First-principles data

amorphous Al61La25Zr14 oxide | r2SCAN+rVV10 (remark: a learned potential made the glass; this method failed its lab check; its conductivities tend to be low) | Allen-Feldman thermal conductivity at 300 K 0.925 W m-1 K-1 | thermal diffusivity α at 300 K 0.402 mm²/s